initially bare monoclinic ZrO2 (-111) surface at a HF coverage of 3.0 nm⁻², 1.33 nm^2 surface supercell by rev-vdW-DF2//r2SCAN+rVV10 (remark: a rebuilt layer, which a real surface needn't reach) -> ΔE_vac vs. the unmodified surface (referenced to the potential deep in the slab) -0.34 eV
Si0.5Ge0.5(100)-(2×1), with one H on each dimer atom, after adsorbing 0.8 HF per nm², 1.23 nm² cell by RPBE//r2SCAN+rVV10 (remark: a rebuilt layer, which a real surface needn't reach; one random arrangement of the alloy; r2SCAN+rVV10 missed its lab check on level shifts) -> ΔE_vac vs. the unmodified surface (referenced to the potential deep in the slab) 0.06 eV
initially clean InP(110) after adsorption of 4.1 Cl atoms per nm², 1.47 nm^2 surface supercell by RPBE//r2SCAN+rVV10 (remark: a rebuilt layer, which a real surface needn't reach; r2SCAN+rVV10 missed its lab check on level shifts) -> ΔE_vac vs. the unmodified surface (referenced to the potential deep in the slab) 1.30 eV
initially bare MgO(100), after adsorbing 2.8 HCl per nm², 1.41 nm² cell by RPBE//r2SCAN+rVV10 (remark: a rebuilt layer, which a real surface needn't reach) -> ΔE_vac vs. the unmodified surface (referenced to the potential deep in the slab) 1.62 eV
rearranged hydroxyl-terminated (OH) hexagonal La2O3(0001) slab in which Cl atoms replace 10.0 OH groups per nm², 1.20 nm^2 surface supercell by r2SCAN+rVV10 (remark: a rebuilt layer, which a real surface needn't reach) -> ΔE_vac vs. the unmodified surface (referenced to the potential deep in the slab) 2.05 eV
α-cristobalite SiO2(101) with 4.9 single silanols per nm², after replacing 0.6 OH per nm² by F, 1.63 nm^2 surface supercell by r2SCAN+rVV10 -> ΔE_vac vs. the unmodified surface (referenced to the potential deep in the slab) 0.07 eV
fluorinated bixbyite In2O3(111), with 3.4 bridging F per nm², after adsorbing 3.4 HF per nm², 1.78 nm² cell by rev-vdW-DF2//r2SCAN+rVV10 (remark: a rebuilt layer, which a real surface needn't reach) -> ΔE_vac vs. the unmodified surface (referenced to the potential deep in the slab) 0.15 eV
initially bare C-type (bixbyite) Y2O3(111) after 2-for-1 substitution of Cl for O at 6.2 O sites per square nanometer, 1.94 nm^2 surface supercell by rev-vdW-DF2//r2SCAN+rVV10 (remark: a rebuilt layer, which a real surface needn't reach) -> ΔE_vac vs. the unmodified surface (referenced to the potential deep in the slab) 2.23 eV
hydroxylated rutile SnO2(110), with 4.7 terminal OH and 4.7 bridging OH per nm², after replacing 7.0 OH per nm² by Cl, 1.29 nm^2 surface supercell by RPBE//r2SCAN+rVV10 (remark: sensitive to the slab's thickness) -> ΔE_vac vs. the unmodified surface (referenced to the potential deep in the slab) 1.08 eV
initially bare rutile TiO2(110), after replacing 5.2 O per nm² by 2 F each, 1.15 nm² cell by RPBE//r2SCAN+rVV10 (remark: sensitive to the slab's thickness) -> ΔE_vac vs. the unmodified surface (referenced to the potential deep in the slab) 1.67 eV
AlN(10-10), with one F on each top Al and one H on each top N, after replacing 4.3 N per nm² by 3 F each, 0.93 nm^2 surface supercell by HSE06//r2SCAN+rVV10 (remark: a rebuilt layer, which a real surface needn't reach) -> ΔE_vac vs. the unmodified surface (referenced to the potential deep in the slab) -2.14 eV
initially clean Ge(100)-p(2×2) with buckled dimers after adsorption of 6.3 HBr molecules per nm², 1.28 nm^2 surface supercell by HSE06//r2SCAN+rVV10 (remark: a rebuilt layer, which a real surface needn't reach; r2SCAN+rVV10 missed its lab check on level shifts) -> ΔE_vac vs. the unmodified surface (referenced to the potential deep in the slab) 1.02 eV
HF-modified α-MoO3(010) (1.5 molecules/nm² adsorbed on the bare surface), 1.29 nm^2 surface supercell by r2SCAN+rVV10 (remark: the slab may be too thin) -> ΔE_vac vs. the unmodified surface (referenced to the potential deep in the slab) 0.00 eV
HCl/a-HfO2 (coverage 5.0 nm⁻², clean starting surface), 1.20 nm^2 surface supercell by rev-vdW-DF2//r2SCAN+rVV10 (remark: a rebuilt layer, which a real surface needn't reach; one patch of a glass that a learned potential made) -> ΔE_vac vs. the unmodified surface (referenced to the potential deep in the slab) 0.28 eV
originally adsorbate-free β-Si3N4(10-10) with 4.5 × 10¹⁴ N atoms/cm² each replaced by 3 F, 1.32 nm^2 surface supercell by rev-vdW-DF2//r2SCAN+rVV10 (remark: a rebuilt layer, which a real surface needn't reach) -> ΔE_vac vs. the unmodified surface (referenced to the potential deep in the slab) 0.75 eV
hydroxylated β-Ga2O3(010) surface (5.8 terminal OH nm⁻², 5.8 bridging OH nm⁻²) after substitution of Cl for 0.7 OH nm⁻², 1.37 nm^2 surface supercell by HSE06//r2SCAN+rVV10 -> ΔE_vac vs. the unmodified surface (referenced to the potential deep in the slab) 0.33 eV